Within r2SCAN with HSE06 band edges, Mn on the Nb site in ferroelectric lithium niobate (remark: less sure for a partly filled d or f shell; a charge may not be stable; the host's gap is unsure; this method missed its lab check) is found to have a charge-state transition level (+2/+1) referenced to the VBM of 1.14 eV, a charge-state transition level (+2/+1) under the CBM of 3.89 eV, a charge-state transition level (+1/0) referenced to the VBM of 1.36 eV, a charge-state transition level (+1/0) under the CBM of 3.67 eV, a charge-state transition level (0/-1) referenced to the VBM of 1.51 eV and a charge-state transition level (0/-1) under the CBM of 3.52 eV. A surface O atom (bonded to 3 Hf, and to Mo of the adsorbate; 1.3 Å below the adsorbate-free surface's top heavy atom) beside intact adsorbed MoO2Cl2 on hydroxylated monoclinic (1̄11) HfO₂ with surface densities of 2.3 × 10¹⁴ cm⁻² terminal OH, 2.3 × 10¹⁴ cm⁻² bridging OH and 2.3 × 10¹⁴ cm⁻² H₂O (adsorption density 0.76 nm⁻²) was studied in HSE06 ΔSCF on r2SCAN+rVV10 geometries (remark: its lab check passed, but had no case like this; a bond of the surface opens), where its O 1s BE (vs. E_vac of the adsorbate-free surface, one-point calibration to experiment) equals 535.61 eV and its O 1s binding energy shift relative to the substrate peak equals 0.89 eV. Within HSE06-D3(BJ)//r2SCAN+rVV10 with a ωB97M-V cluster correction, the reaction N-H* + Sn(tBu)(NMe2)3 → N-Sn(tBu)(NMe2)2* + HNMe2 (first ligand exchange) on NH₂/NH-terminated β-Si₃N₄(0001) (6.0 and 6.0 nm⁻², respectively) (in-plane supercell area of 1.50 nm²) (remark: not checked against measurements; includes a rearrangement after desorption) is found to have a desorption energy of the gas-phase product of -0.76 eV. The band of the symmetric Mo-C stretch of CH bonded to two C and two Mo (mixed with the Mo-C stretch of CH bonded to two C and Mo; skeletal bend at CH bonded to two C and two Mo; one mode per cell) at the reacting site before the step C5H5* → C5H4* + H* (earlier: Cp is adsorbed alone) on clean Mo(110) surface (in-plane cell area of 1.1 nm²) was studied in rev-vdW-DF2 (remark: such values missed their lab check in r2SCAN+rVV10), where its harmonic normal-mode frequency equals 350 cm-1. Within ωB97M-V with measured sublimation enthalpies, the reaction W(CO)6(g) + 2 (CH3)2NNH2(g) → W(s) + 3 CH3NCH2(g) + 3 CO2(g) + HCN(g) (remark: this method missed its lab check) is found to have a heat of reaction at 298 K (ΔH) of -0.76 eV. Ni impurity in niobium carbide (Fm3̄m) (element-rich limits at μi = μi(pure element) or where a vacancy formation energy reaches zero, other compounds neglected) was studied in optB86b-vdW on r2SCAN geometries (remark: the same calculation in r2SCAN missed its lab check; this route is in doubt), where its Q (V_Nb mechanism, equilibrium, Nb-rich, from the most stable site) equals 8.36 eV, its equilibrium activation energy Q for diffusion via C vacancies in the Nb-rich limit, measured from its lowest-energy site equals 2.63 eV, its equilibrium activation energy Q for diffusion via Nb vacancies in the C-rich limit, measured from its lowest-energy site equals 7.99 eV and its Q (V_C mechanism, equilibrium, C-rich, from the most stable site) equals 2.76 eV. Within r2SCAN on r2SCAN+rVV10 geometries, a Cl atom (bonded to Ti, and to Ti of the surface; accepting an H bond from O; one of 2 alike) of intact adsorbed TiCl4 on hydroxylated anatase TiO₂(001) surface (4.7 terminal OH/nm²) (adsorption density 0.78 nm⁻²) (remark: the real surface's full reconstruction is left out; a bond of the surface opens) is found to have a Bader atomic charge q(Cl) in the electronic ground state of -0.64 e, a Q_Bader of Cl (final state, incl. core-hole charge) of 0.03 e, a core-hole-induced increase in the adsorbate's Bader electron count (overestimates CT) of 0.20 and a difference between the highest and lowest initial-state Cl 2p3/2 shifts of like atoms of 0.06 eV. the reaction Ru(chd)(CO)3* → Ru(chd)(CO)2* + CO* on Ru/Si-terminated CsCl-type RuSi(110) precovered with 12.9 Si per nm² (1.7 nm² cell, chd: 1,3-cyclohexadiene) was studied in rev-vdW-DF2 (remark: this method missed its lab check on clean surfaces' barriers; the clean surface was searched harder than the layer; it binds differently on the clean surface), where its ΔETS relative to the clean surface (gas-phase reference for both) equals 1.72 eV.